We ran r2SCAN+rVV10 on Zn3BeSe4 (P-43m) and found that its particle elongation (Gibbs–Wulff construction) is 1, its degree of flatness of the equilibrium particle shape is 1, its proportion of the equilibrium particle surface occupied by the dominant facet type is 100 %, its surface energy weighted by Wulff facet area fractions is 0.57 J m-2, its formation energy of a 5-nanometer particle is -0.740 eV/atom and its equilibrium crystal shape (ECS) sphericity Ψ is 0.905.

When MnPd4 (I4/m) is calculated with r2SCAN meta-GGA, the particle elongation (Gibbs–Wulff construction) is 1, the degree of flatness of the equilibrium particle shape is 1, the surface energy weighted by Wulff facet area fractions is 1.566 J m-2, the formation energy of a 5-nanometer particle is -0.104 eV/atom and the equilibrium crystal shape (ECS) sphericity Ψ is 0.92.

We ran r2SCAN+rVV10 on orthorhombic palladium sulfide (Pd3S) (Cmcm) and found that its particle elongation (Gibbs–Wulff construction) is 1.07, its degree of flatness of the equilibrium particle shape is 1.098, its proportion of the equilibrium particle surface occupied by the dominant facet type is 33 %, its surface energy weighted by Wulff facet area fractions is 1.38 J m-2, its formation energy of a 5-nanometer particle is -0.106 eV/atom and its equilibrium crystal shape (ECS) sphericity Ψ is 0.97.

When monoclinic Fe2Co2Al7 intermetallic (C2/m) is calculated with r2SCAN meta-GGA, the particle elongation (Gibbs–Wulff construction) is 1.158, the degree of flatness of the equilibrium particle shape is 1.05, the proportion of the equilibrium particle surface occupied by the dominant facet type is 24 %, the surface energy weighted by Wulff facet area fractions is 1.76 J m-2, the formation energy of a 5-nanometer particle is -0.116 eV/atom and the equilibrium crystal shape (ECS) sphericity Ψ is 0.95.